| compound | space group | theory | remark | energy of mixing from Rb3BiF6 and K3BiF6 in the R3 structure [meV/atom] |
|---|---|---|---|---|
| rhombohedral KRb2BiF6 | R3, #146 | vdW-DF-cx | doubtful: the cell and its end members may not have kept one structure | 4.359 |